At the DFT-PBEsol level, polar orthorhombic (Pca21) ZrO2 with Mg on 9.38% of the cation sites and compensating vacancies on 4.69% of the O sites (at zero stress, single quasirandom Zr29Mg3O61 supercell without domain walls, tensor axes: 1 long axis, 3 along P (P = 0 in fluorite)) (remark: not checked against measurements; a more distorted form of the stress-free polar phase is lower) shows an e31 of 0.16 C m⁻², an e32 of -0.94 C m⁻², an e15 of 0.17 C m⁻² and an e24 of 0.93 C m⁻².
According to r2SCAN+rVV10, Al,Gd-codoped polar orthorhombic (Pca2_1) Hf0.5Zr0.5O2 with Al on 6.25% and Gd on 6.25% of the cation sites and compensating vacancies on 3.12% of the O sites (at zero stress, single quasirandom Hf14Zr14Al2Gd2O62 supercell without domain walls, tensor axes: 1 long axis, 3 along P (P = 0 in fluorite)) (remark: not checked against measurements) has an e31 of 0.29 C m⁻², an e32 of -1.73 C m⁻², an e15 of -0.18 C m⁻² and an e24 of 1.31 C m⁻².
At the DFT-PBEsol level, Al,Si-codoped polar orthorhombic (Pca2_1) Hf0.5Zr0.5O2 with Al on 12.5% and Si on 6.25% of the cation sites and compensating vacancies on 3.12% of the O sites (at zero stress, single quasirandom Hf13Zr13Al4Si2O62 supercell without domain walls, tensor axes: 1 long axis, 3 along P (P = 0 in fluorite)) (remark: not checked against measurements) shows an e31 of -2.71 C m⁻², an e32 of -1.64 C m⁻², an e15 of -0.18 C m⁻² and an e24 of 0.78 C m⁻².
At the r2SCAN+rVV10 level, w-ZnS:Ca with Ca at 16.7% of cation sites (zero pressure, one Zn40Ca8S48 SQS, single-domain state) (remark: not checked against measurements) shows an e31 of -0.29 C m⁻², an e15 of -0.17 C m⁻² and a piezoelectric modulus e31,f of a laterally clamped film of -0.79 C m⁻².
According to r2SCAN+rVV10, zinc- and titanium-codoped wurtzite Al0.67Sc0.33N, with 8.33% and 8.33% of cation sites occupied, respectively (zero pressure, one Al24Sc16Ti4Zn4N48 SQS, single-domain state) (remark: not checked against measurements) has an e31 of -0.71 C m⁻², an e15 of -0.20 C m⁻² and a piezoelectric modulus e31,f of a laterally clamped film of -3.19 C m⁻².
At the hybrid DFT (HSE06) level, polar orthorhombic (Pca21) Hf0.5Zr0.5O2 with La on 12.5% of the cation sites and compensating vacancies on 3.12% of the O sites (at zero stress, single quasirandom Hf14Zr14La4O62 supercell without domain walls, tensor axes: 1 long axis, 3 along P (P = 0 in fluorite)) (remark: not checked against measurements; the polar phase is strongly distorted) shows an e31 of -1.48 C m⁻², an e32 of -1.47 C m⁻², an e15 of -0.08 C m⁻² and an e24 of 0.44 C m⁻².
At the DFT-PBEsol level, polar orthorhombic (Pca21) HfO2 with Mg on 9.38% of the cation sites and compensating vacancies on 4.69% of the O sites (stress-free, one quasi-random Hf29Mg3O61 cell, single domain, axis 1 the long one and 3 along the polarization as counted from fluorite) (remark: not checked against measurements) shows an e31 of -0.05 C m⁻², an e32 of -0.93 C m⁻², an e15 of 0.20 C m⁻² and an e24 of 0.90 C m⁻².
According to r2SCAN+rVV10, polar orthorhombic (Pca21) Hf0.5Zr0.5O2 with Y on 12.5% of the cation sites and compensating vacancies on 3.12% of the O sites (at zero stress, single quasirandom Hf14Zr14Y4O62 supercell without domain walls, tensor axes: 1 long axis, 3 along P (P = 0 in fluorite)) (remark: not checked against measurements) has an e31 of 0.08 C m⁻², an e32 of -1.13 C m⁻², an e15 of 0.23 C m⁻² and an e24 of 0.75 C m⁻².
At the DFT-PBEsol level, polar orthorhombic (Pca21) ZrO2 with Lu on 18.8% of the cation sites and compensating vacancies on 4.69% of the O sites (at zero stress, single quasirandom Zr26Lu6O61 supercell without domain walls, tensor axes: 1 long axis, 3 along P (P = 0 in fluorite)) (remark: not checked against measurements; the polar phase is strongly distorted) shows an e31 of 0.83 C m⁻², an e32 of -0.67 C m⁻², an e15 of 0.22 C m⁻² and an e24 of 0.63 C m⁻².
According to DFT-PBEsol, La- and Ta-codoped o-ZrO2 (Pca2₁), La at 12.5% and Ta at 12.5% of the cation sublattice (at zero stress, single quasirandom Zr24La4Ta4O64 supercell without domain walls, tensor axes: 1 long axis, 3 along P (P = 0 in fluorite)) (remark: not checked against measurements; the polar phase is strongly distorted) has an e31 of -2.28 C m⁻², an e32 of -2.01 C m⁻², an e15 of -0.44 C m⁻² and an e24 of 0.76 C m⁻².
According to r2SCAN+rVV10, polar orthorhombic (Pca21) Hf0.5Zr0.5O2 with Ba on 6.25% of the cation sites and compensating vacancies on 3.12% of the O sites ((001) layer strained biaxially by -2%, random alloy modelled by a single Hf15Zr15Ba2O62 SQS, no domain walls, long axis as 1 and polarization direction as 3, fluorite taken as the nonpolar reference) (remark: not checked against measurements) has an e31 of -0.88 C m⁻², an e32 of -2.02 C m⁻², an e15 of -0.09 C m⁻² and an e24 of 0.59 C m⁻².
According to r2SCAN+rVV10, wurtzite Al0.67Sc0.33N with Y on 8.33% of the cation sites ((0001) film at +3% biaxial strain, one quasi-random Al28Sc16Y4N48 cell, single domain) (remark: not checked against measurements) has an e31 of -0.75 C m⁻², an e15 of -0.09 C m⁻² and a piezoelectric modulus e31,f of a laterally clamped film of -4.40 C m⁻².
According to DFT (r2SCAN), polar orthorhombic (Pca21) ZrO2 with Lu on 12.5% of the cation sites and compensating vacancies on 3.12% of the O sites (at zero stress, single quasirandom Zr28Lu4O62 supercell without domain walls, tensor axes: 1 long axis, 3 along P (P = 0 in fluorite)) (remark: not checked against measurements) has an e31 of -0.22 C m⁻², an e32 of -1.30 C m⁻², an e15 of -0.03 C m⁻² and an e24 of 0.97 C m⁻².
At the DFT-PBEsol level, w-AlN:La with La at 33.3% of cation sites ((0001) growth plane, -3% biaxial strain, one quasi-random Al32La16N48 simulation cell, free of domain walls) (remark: not checked against measurements) shows an e31 of -0.98 C m⁻², an e15 of -0.92 C m⁻² and a piezoelectric modulus e31,f of a laterally clamped film of -1.23 C m⁻².
At the hybrid DFT (HSE06) level, polar HfO2 (Pca2_1, No. 29) with 12.5% Y occupancy of the cation positions, the dopants grouped on adjoining sites and 3.12% of the O positions left empty to compensate (stress-free Hf28Y4O62 cell, monodomain, 1 = long axis, 3 = polarization direction with fluorite as the nonpolar reference) (remark: not checked against measurements) shows an e31 of 0.11 C m⁻², an e32 of -0.96 C m⁻², an e15 of 0.19 C m⁻² and an e24 of 0.75 C m⁻².
According to DFT-PBEsol, wurtzite GaN with Ca on 25% of the cation sites and Ta on 12.5% of the cation sites (stress-free, one quasi-random Ga30Ca12Ta6N48 cell, single domain) (remark: not checked against measurements) has an e31 of -0.62 C m⁻², an e15 of -0.37 C m⁻² and a piezoelectric modulus e31,f of a laterally clamped film of -0.86 C m⁻².
At the DFT (LDA) level, polar orthorhombic (Pca21) Hf0.5Zr0.5O2 with La on 18.8% of the cation sites and compensating vacancies on 4.69% of the O sites (at zero stress, single quasirandom Hf13Zr13La6O61 supercell without domain walls, tensor axes: 1 long axis, 3 along P (P = 0 in fluorite)) (remark: not checked against measurements) shows an e31 of -0.16 C m⁻², an e32 of -0.31 C m⁻², an e15 of 0.12 C m⁻² and an e24 of 0.76 C m⁻².
At the r2SCAN+rVV10 level, w-AlN:Sc with Sc at 41.7% of cation sites (zero pressure, one Al28Sc20N48 SQS, single-domain state) shows an e31 of -0.79 C m⁻², an e15 of -0.21 C m⁻² and a piezoelectric modulus e31,f of a laterally clamped film of -3.18 C m⁻².
At the DFT-PBEsol level, wurtzite AlN with Sc on 41.7% of the cation sites ((0001) film at +2% biaxial strain, one quasi-random Al28Sc20N48 cell, single domain) (remark: not checked against measurements) shows an e31 of -0.97 C m⁻², an e15 of -0.09 C m⁻² and a piezoelectric modulus e31,f of a laterally clamped film of -7.36 C m⁻².
According to r2SCAN+rVV10, Al,Ga-codoped polar orthorhombic (Pca2_1) ZrO2 with Al on 3.12% and Ga on 3.12% of the cation sites and compensating vacancies on 1.56% of the O sites (at zero stress, single quasirandom Zr30AlGaO63 supercell without domain walls, tensor axes: 1 long axis, 3 along P (P = 0 in fluorite)) (remark: not checked against measurements) has an e31 of -1.51 C m⁻², an e32 of -2.12 C m⁻², an e15 of -0.23 C m⁻² and an e24 of 1.06 C m⁻².
According to DFT (r2SCAN), Ga,Sc-codoped polar orthorhombic (Pca2_1) ZrO2 with Ga on 6.25% and Sc on 6.25% of the cation sites and compensating vacancies on 3.12% of the O sites (at zero stress, single quasirandom Zr28Ga2Sc2O62 supercell without domain walls, tensor axes: 1 long axis, 3 along P (P = 0 in fluorite)) (remark: not checked against measurements; the polar phase is strongly distorted) has an e31 of 0.72 C m⁻², an e32 of -2.02 C m⁻², an e15 of -0.13 C m⁻² and an e24 of 1.22 C m⁻².
According to DFT (LDA), polar orthorhombic (Pca21) ZrO2 with Gd on 12.5% of the cation sites, Si on 6.25% of the cation sites and compensating vacancies on 3.12% of the O sites (stress-free, one quasi-random Zr26Gd4Si2O62 cell, single domain, axis 1 the long one and 3 along the polarization as counted from fluorite) (remark: not checked against measurements; the polar phase is strongly distorted) has an e31 of 0.77 C m⁻², an e32 of -0.42 C m⁻², an e15 of 0.21 C m⁻² and an e24 of 0.74 C m⁻².
According to hybrid DFT (HSE06), wurtzite GaN with Li on 12.5% of the cation sites and Nb on 12.5% of the cation sites (stress-free, one quasi-random Ga36Li6Nb6N48 cell, single domain) (remark: not checked against measurements) has an e31 of -0.54 C m⁻², an e15 of -0.17 C m⁻² and a piezoelectric modulus e31,f of a laterally clamped film of -0.33 C m⁻².
According to DFT (r2SCAN), w-Al0.67Sc0.33N:B with B at 8.33% of cation sites ((0001) growth plane, +3% biaxial strain, one quasi-random Al28Sc16B4N48 simulation cell, free of domain walls) (remark: not checked against measurements) has an e31 of -0.62 C m⁻², an e15 of -0.07 C m⁻² and a piezoelectric modulus e31,f of a laterally clamped film of -3.23 C m⁻².
At the hybrid DFT (HSE06) level, lithium- and phosphorus-codoped wurtzite GaN, with 8.33% and 8.33% of cation sites occupied, respectively (zero pressure, one Ga40Li4P4N48 SQS, single-domain state) (remark: not checked against measurements) shows an e31 of -0.42 C m⁻², an e15 of -0.24 C m⁻² and a piezoelectric modulus e31,f of a laterally clamped film of -0.50 C m⁻².
At the DFT (LDA) level, silicon-doped HfO2 in the polar Pca2_1 phase, Si on 6.25% of cation sites ((001) layer strained biaxially by -3%, random alloy modelled by a single Hf30Si2O64 SQS, no domain walls, long axis as 1 and polarization direction as 3, fluorite taken as the nonpolar reference) (remark: not checked against measurements) shows an e31 of -0.57 C m⁻², an e32 of -1.56 C m⁻², an e15 of 0.07 C m⁻² and an e24 of 0.88 C m⁻².
According to DFT (r2SCAN), polar orthorhombic (Pca21) ZrO2 with Gd on 18.8% of the cation sites and compensating vacancies on 4.69% of the O sites (at zero stress, single quasirandom Zr26Gd6O61 supercell without domain walls, tensor axes: 1 long axis, 3 along P (P = 0 in fluorite)) (remark: not checked against measurements; the polar phase is strongly distorted; a more distorted form of the stress-free polar phase is lower; linear only in small strains) has an e31 of -0.08 C m⁻², an e32 of -0.48 C m⁻², an e15 of 0.12 C m⁻² and an e24 of 0.75 C m⁻².
According to DFT (r2SCAN), polar orthorhombic (Pca21) Hf0.25Zr0.75O2 with Gd on 12.5% of the cation sites and compensating vacancies on 3.12% of the O sites (stress-free, one quasi-random Zr21Hf7Gd4O62 cell, single domain, axis 1 the long one and 3 along the polarization as counted from fluorite) (remark: not checked against measurements; the polar phase is strongly distorted; a more distorted form of the stress-free polar phase is lower; linear only in small strains) has an e31 of -1.34 C m⁻², an e32 of -1.04 C m⁻², an e15 of 0.04 C m⁻² and an e24 of 0.90 C m⁻².